CaV2O5 (space group Pmmn) | r²SCAN | bulk modulus 80 GPa
orthorhombic BaGePd2 (space group Pmmn) | r2SCAN+rVV10 | bulk modulus 64 GPa
GaGe2Sb (space group I-42d) | r2SCAN+rVV10 | bulk modulus 60 GPa
tetragonal La5Si3 (space group I4/mcm) | r²SCAN | bulk modulus 54 GPa